Within r2SCAN+rVV10, wurtzite AlN with Sr on 25% of the cation sites and Sn on 25% of the cation sites (stress-free, one quasi-random Al24Sr12Sn12N48 cell) (remark: this method missed its lab check; the gap is narrow, which makes responses unsure) is found to have a high-frequency dielectric constant perpendicular to the c axis of 5.60 and an ε_∞,∥ of 5.82.
wurtzite AlN with Ga on 4.17% of the cation sites and Gd on 4.17% of the cation sites (stress-free, one quasi-random Al44Ga2Gd2N48 cell) was studied in r2SCAN+rVV10 (remark: this method missed its lab check), where its high-frequency dielectric constant perpendicular to the c axis equals 4.41 and its ε_∞,∥ equals 4.57.
wurtzite GaN with Be on 25% of the cation sites and Zr on 25% of the cation sites (stress-free, one quasi-random Ga24Be12Zr12N48 cell) was studied in r2SCAN+rVV10 (remark: this method missed its lab check), where its high-frequency dielectric constant perpendicular to the c axis equals 6.14 and its ε_∞,∥ equals 6.27.